- BAs(100) with a RuO$_2$(110) overlayer: r2SCAN+rVV10 minimum interfacial distance 1.35 Å, interface dipole potential step ΔV 0.39 eV
- AlInN$_2$(110) [wurtzite (10-10)] on a RbErS$_2$(0001) substrate: r2SCAN+rVV10 with HSE06 band edges (remark: 4f levels left out) E$_v$(AlInN$_2$) - E$_v$(RbErS$_2$) -2.00 eV, E$_c$(AlInN$_2$) - E$_c$(RbErS$_2$) -2.65 eV
- Zn$_{0.625}$Mg$_{0.375}$S$_{0.125}$Se$_{0.875}$/ZnS$_{0.125}$Se$_{0.8125}$Te$_{0.0625}$ heterojunction on a (001) GaAs substrate: HSE06+SOC E$_c$(ZnS$_{0.125}$Se$_{0.8125}$Te$_{0.0625}$) - E$_c$(Zn$_{0.625}$Mg$_{0.375}$S$_{0.125}$Se$_{0.875}$) -0.070 eV, E$_v$(Zn$_{0.625}$Mg$_{0.375}$S$_{0.125}$Se$_{0.875}$) - E$_v$(ZnS$_{0.125}$Se$_{0.8125}$Te$_{0.0625}$) -0.472 eV, computed band gap E$_g$ of Zn$_{0.625}$Mg$_{0.375}$S$_{0.125}$Se$_{0.875}$ 2.747 eV, computed band gap E$_g$ of ZnS$_{0.125}$Se$_{0.8125}$Te$_{0.0625}$ 2.205 eV
- ThO$_2$(111) with a NbSb$_2$(001) overlayer: r2SCAN+rVV10 minimum interfacial distance 1.96 Å, interface dipole potential step ΔV 1.03 eV
- InP(110) with a NbCrN overlayer: DFT (r2SCAN) interfacial energy σ 0.58 J m⁻²
- Cu$_2$HgGeS$_4$(110) with a HfSi(110) overlayer: r2SCAN+rVV10 minimum interfacial distance 2.21 Å, interface dipole potential step ΔV -1.71 eV
- P6/mmm ThNi2(10-10) on I41/amd YSi2(103): r2SCAN+rVV10 separation work 4.30 J m⁻², minimum interfacial distance 2.18 Å, work function difference (ThNi$_2$ minus YSi$_2$) 0.36 eV
- In(101) on top of Sc$_2$O$_3$(110) (bixbyite type): r2SCAN+rVV10 with HSE06 band edges n-SBH 1.83 eV
- CaPtO$_3$(010) with a NbIr(100) overlayer: r2SCAN+rVV10 (remark: this method failed a lab check: work of separation) separation work 5.71 J m⁻²
- LiZn(111) on top of AlTaO$_4$(010): r2SCAN+rVV10 with HSE06 band edges (remark: this method failed a lab check: a barrier's change between two metals on one substrate) n-SBH 0.62 eV, p-SBH 4.36 eV
- NiSi$_2$(001)/Si(001) interface with Ge substituted for Si, 1.69×10¹⁴ cm⁻²: hybrid DFT (HSE06) (remark: an idealized interface; the same calculation in r2SCAN failed its lab check) impurity energy at the interface relative to the Si interior 0.00 eV, E$_{seg}$ (relative to bulk NiSi$_2$) -0.48 eV, ΔE for impurity transfer (bulk Si → bulk NiSi$_2$) 0.47 eV, n-SBH shift relative to the undoped interface -0.01 eV
- Bi(0001) on top of Ta$_2$O$_5$(111) (B-type pentoxide type): r2SCAN+rVV10 (remark: this method failed a lab check: a work of adhesion's change between two substrates) ideal work of separation (W$_{sep}$) 0.33 J m⁻², work of adhesion (lesser of the work of separation and twice the metal surface energy) 0.33 J m⁻²
- Li on AlSb(001): r2SCAN with HSE06 band edges (remark: this method failed a lab check: a barrier's change between two contacts on one III–V crystal; this method failed a lab check: a barrier's change between two nitrides or other such compounds on Si or Ge) n-SBH 0.10 eV, p-SBH 1.47 eV
- crystalline Pt$_3$Mo/amorphous Al$_2$O$_3$ interface, with 7 O/nm² at the interface: DFT (r2SCAN) (remark: a learned potential made the glass; this method failed its lab check) effective workfunction Φ$_{eff}$ 6.387 eV
- AlSb(110) with a ScB$_{12}$(110) overlayer: r2SCAN+rVV10 (remark: this method failed a lab check: work of separation) separation work 1.93 J m⁻²
- amorphous Si$_{0.6}$Al$_{0.4}$O$_{1.54}$N$_{0.17}$ on top of GaN: r2SCAN with hybrid band edges (remark: a learned potential made the glass; this method failed a lab check: barrier for electrons) E$_c$(Si$_{0.6}$Al$_{0.4}$O$_{1.54}$N$_{0.17}$) - E$_c$(GaN) 3.928 eV
- In$_4$Te$_3$(010) with a HfS$_3$(001) overlayer: r2SCAN+rVV10 separation work 0.16 J m⁻², minimum interfacial distance 3.40 Å, interface dipole potential step ΔV 0.07 eV
- crystalline TiN/amorphous Al$_2$O$_3$ interface, with 2 O/nm² at the interface: r2SCAN with HSE06 band edges (remark: a learned potential made the glass; doubtful) p-SBH 3.692 eV
- Ge(111) with a TiSi$_2$ overlayer: DFT (r2SCAN) interfacial energy σ 1.51 J m⁻²
- In(101) on top of Tb$_2$O$_2$Te(101): r2SCAN+rVV10 with HSE06 band edges (remark: this method failed a lab check: a barrier's change between two metals on one substrate; 4f levels left out) n-SBH 0.89 eV, p-SBH 0.87 eV
- Fe(110) on top of MgO(001) (rock salt type): r2SCAN+rVV10 interface distance d$_{int}$ 2.49 Å
- BaBr$_2$(001) with a PbF$_2$(111) overlayer: r2SCAN+rVV10 separation work 0.56 J m⁻², minimum interfacial distance 2.50 Å, interface dipole potential step ΔV 0.00 eV
- Ge$_2$Sb$_2$Te$_5$(0001) with a Nb$_2$AlC(0001) overlayer: r2SCAN+rVV10 (remark: this method failed a lab check: work of separation) separation work 2.56 J m⁻²
- Fe(110) contact to monolayer WS$_2$: r2SCAN+rVV10 with HSE06 band edges (remark: this method failed a lab check: a barrier's change between two contacts, against spectra) n-SBH 0.779 eV, p-SBH 1.287 eV
- C54-TiSi$_2$(010)//Si(001) interface, B on Si site, 1.35×10¹⁴ cm⁻²: DFT (r2SCAN) (remark: another sort of site lies lower; the contact is strongly strained; an idealized interface; this method failed its lab check) ΔE(X_Si, layer 2 of C54-TiSi$_2$), referenced to the main interface site 0.34 eV, E$_{bulk}$ − E$_{interface}$ for a substitutional dopant on the Si site of C54-TiSi$_2$, with E$_{interface}$ taken at the main interface site 1.92 eV, interstitial impurity energy in bulk C54-TiSi$_2$ relative to the main interface site 0.69 eV
- O-terminated diamond(100) with a Ta overlayer: DFT (r2SCAN) interfacial energy σ -4.35 J m⁻²
- I-42d CdGeAs2(101) on I-42d ZnSnAs2(101), fit 2: r2SCAN+rVV10 with HSE06 band edges (remark: not checked against measurements) E$_v$(CdGeAs$_2$) - E$_v$(ZnSnAs$_2$) -0.01 eV, E$_c$(CdGeAs$_2$) - E$_c$(ZnSnAs$_2$) -0.20 eV
- Co$_2$MnSi(111) with a LaBi(100) overlayer: r2SCAN+rVV10 separation work 2.19 J m⁻², minimum interfacial distance 2.48 Å, work function difference (LaBi minus Co$_2$MnSi) -0.10 eV
- SiGe(110) on a ScVO$_4$(101) substrate: r2SCAN+rVV10 with HSE06 band edges E$_v$(SiGe) - E$_v$(ScVO$_4$) 3.98 eV, E$_c$(SiGe) - E$_c$(ScVO$_4$) 0.85 eV
- Pnma NdRhO3(001) on P-4m2 HgCdTe2(100) [zincblende (110)]: r2SCAN+rVV10 separation work 0.82 J m⁻², minimum interfacial distance 2.17 Å, interface dipole potential step ΔV -0.14 eV
- AlSb/Ga$_{0.4375}$Al$_{0.5625}$Sb heterojunction on a (001) InP$_{0.6875}$Sb$_{0.3125}$ substrate: HSE06+SOC E$_c$(Ga0.4375Al0.5625Sb) - E$_c$(AlSb) 0.005 eV, E$_v$(AlSb) - E$_v$(Ga0.4375Al0.5625Sb) -0.201 eV, computed band gap E$_g$ of AlSb 1.419 eV, computed band gap E$_g$ of Ga0.4375Al0.5625Sb 1.224 eV
- P63/mmc K3As(10-10) on Pnma SnS(100): r2SCAN+rVV10 separation work 0.55 J m⁻², minimum interfacial distance 2.58 Å, interface dipole potential step ΔV -2.08 eV